First-principles data

Within DFT-PBEsol, AgSiAs in R3m is found to have a hole mass (harmonic mean over directions) of 0.251 m_e, a shear modulus (Hill average) of 24.75 GPa, a Young's modulus (Hill average) of 65.56 GPa, an elastic constant C11 of 102.5 GPa and an elastic constant C12 of 21.80 GPa.

Within r2SCAN+D3(BJ)-ATM, Sr4P2ClBr in P2/m is found to have a hole mass (harmonic mean over directions) of 0.956 m_e.

CaAsS3 in R-3 was studied in rVV10, where its hole mass (harmonic mean over directions) equals 1.662 m_e, its shear modulus (Hill average) equals 14.97 GPa, its Young's modulus (Hill average) equals 37.63 GPa, its elastic constant C11 equals 68.28 GPa, its elastic constant C12 equals 20.95 GPa and its elastic constant C13 equals 10.67 GPa.

Within PBEsol+D3(BJ), Cu2B2S3Se in C2 is found to have a hole mass (harmonic mean over directions) of 0.488 m_e.

PbGa2HgBr4 in C2/m was studied in DFT-PBEsol, where its hole mass (harmonic mean over directions) equals 0.361 m_e, its shear modulus (Hill average) equals 8.03 GPa, its Young's modulus (Hill average) equals 21.44 GPa, its Poisson's ratio (Hill average) equals 0.336 and its longitudinal speed of sound in a polycrystal equals 2.288 km/s.

SnGe2Se6 in C2/c was studied in GLLB-SC, where its hole mass (harmonic mean over directions) equals 0.578 m_e.

Within rMS-RPBEl, CsLiH4N2 in Pm is found to have a hole mass (harmonic mean over directions) of 1.440 m_e.

Co3Mn3Zr3Si2Ge in Imm2 was studied in r2SCAN+rVV10 (remark: doubtful), where its hole mass (harmonic mean over directions) equals 0.513 m_e.

Within WC, Ga4Ca2SO7 in R3m is found to have a hole mass (harmonic mean over directions) of 0.812 m_e.

Within DFT-PBEsol, KAlSiO4 in I-4 is found to have a hole mass (harmonic mean over directions) of 2.480 m_e, a shear modulus (Hill average) of 16.09 GPa, a Young's modulus (Hill average) of 43.99 GPa, an elastic constant C11 of 117.9 GPa and an elastic constant C12 of 9.97 GPa.

copper(I) nitrate in R-3c was studied in AM05, where its hole mass (harmonic mean over directions) equals 3.452 m_e.

GaB2AlN3As in Pm was studied in DFT (r2SCAN), where its hole mass (harmonic mean over directions) equals 0.388 m_e and its highest zone-centre vibration of the computed cell equals 939.1 cm⁻¹.

Within DFT (r2SCAN), half-Heusler CoVGe is found to have a hole mass (harmonic mean over directions) of 1.372 m_e.

TlKRb2Br4 in P2/m was studied in r2SCAN+SOC (remark: doubtful), where its hole mass (harmonic mean over directions) equals 1.505 m_e.

Within DFT-PBEsol, KLi5F6 in C2/m (remark: doubtful) is found to have a hole mass (harmonic mean over directions) of 2.711 m_e.

Within DFT-PBEsol, Zn2Cd2S3Se in Amm2 is found to have a hole mass (harmonic mean over directions) of 0.287 m_e, a shear modulus (Hill average) of 23.29 GPa, a Young's modulus (Hill average) of 62.53 GPa, a Poisson's ratio (Hill average) of 0.342, a longitudinal speed of sound in a polycrystal of 4.464 km/s and a transverse speed of sound in a polycrystal of 2.186 km/s.

YLi2NaP2 in P-3m1 was studied in mBJ, where its hole mass (harmonic mean over directions) equals 0.394 m_e.

Within PBEsol+D3(BJ), CdBe4SSe4 in Imm2 is found to have a hole mass (harmonic mean over directions) of 0.400 m_e.

SrGeF in R-3m was studied in DFT (r2SCAN), where its hole mass (harmonic mean over directions) equals 0.867 m_e.

CdInAlO4 in Imma was studied in DFT (r2SCAN) (remark: doubtful), where its hole mass (harmonic mean over directions) equals 1.442 m_e.

Within DFT (LDA), KRb2CsH4 in Cmmm is found to have a hole mass (harmonic mean over directions) of 0.717 m_e, a shear modulus (Hill average) of 8.01 GPa, a Young's modulus (Hill average) of 20.87 GPa, a highest zone-centre vibration of the computed cell of 753.8 cm⁻¹, an energy of mixing from Rb3KH4 and Cs3KH4 in the Cmmm structure of -0.865 meV/atom and a Poisson's ratio (Hill average) of 0.303.

Within OFR2, RaTiO3 in Pm-3m is found to have a hole mass (harmonic mean over directions) of 0.567 m_e.

Within DFT (r2SCAN), CdCsAs in C2/m (remark: doubtful) is found to have a hole mass (harmonic mean over directions) of 0.414 m_e.

BiCu2KCl6 in R-3 was studied in DFT (r2SCAN) (remark: doubtful), where its hole mass (harmonic mean over directions) equals 3.056 m_e.